First-principles data

SrRhO6I (P312) by DFT (r2SCAN) => electron effective mass 0.95 m₀
HfSe2Br2 (C2/m) by r²SCAN+D3(BJ) => electron effective mass 0.54 m₀
CuAgZnTiS4 (I-4) by hybrid DFT (HSE06) => electron effective mass 1.40 m₀
KLiCdS2 (potassium lithium cadmium sulfide) (P3m1) by DFT-PBEsol => electron effective mass 0.22 m₀